Simulation summary

Calculations on Ba$_{2}$MgS$_{3}$ [No. 62] with r2SCAN+rVV10 yield a volume of 27.4 Å³/atom.